First-principles data

With r²SCAN+rVV10, we obtain for the reaction O-H* + Ru(PhEt)(Et-chd) → O-Ru(PhEt)(Et-chd·H)* (Ru(PhEt)(Et-chd) = (1-ethyl-1,4-cyclohexadiene)(ethylbenzene)ruthenium) at a full inhibitor layer of (dimethylamino)trimethylsilane (bound by SiMe3(NMe2) + H* → SiC3H9* + C2H7N; 2.8 per nm²) on a-SiO2 slab with 4.1 surface OH per nm² (1.45 nm² cell) (remark: not checked against measurements; a higher saddle may lie on the way; a spectator ligand has slipped on or left its metal; an unconfirmed saddle; one patch of a glass that a learned potential made; the slab has a lower form) a transition-state energy (relative to the separated reactants) of 2.97 eV and a shift of the transition-state energy by the inhibitor (inhibited less uninhibited surface, each at its best site) of 3.77 eV. Calculations on the reaction MoCl5 → MoCl4* + Cl* at a full inhibitor layer of trichloro(propyl)silane (bound by Si(nPr)Cl3 + H* → SiC3H7Cl2* + HCl; 2.7 per nm²) on a-Al2O3 slab with 7.2 surface OH per nm² (1.11 nm² cell) with optB88-vdW//r²SCAN+rVV10 (remark: not checked against measurements; from a constrained structure, not a true saddle; one patch of a glass that a learned potential made; the slab has a lower form) yield a transition-state energy (relative to the separated reactants) of 0.47 eV, an activation barrier (from the adsorbed state) of 1.54 eV and a shift of the transition-state energy by the inhibitor (inhibited less uninhibited surface, each at its best site) of 2.05 eV.